Task: estimate the HSE06-D3(BJ)//r²SCAN+rVV10 result for Mo(CO)6 adsorbed on amorphous SiO2 with 4.1 Si-CH3 per nm² (1.45 nm² cell) (remark: not checked against measurements; one patch of a glass that a learned potential made; the slab may have a lower form).
Answer: molecular adsorption energy (negative if bound) -0.66 eV